DFT results

With r²SCAN, we obtain for dolomite-type SrMgC2O6 (-1% biaxial strain parallel to (0001)) a computed band gap of 5.73 eV.
With DD-PBE0, we obtain for Hg2AsI2 (P-1) (in the Hg2SbI2 lattice) a computed band gap of 2.54 eV.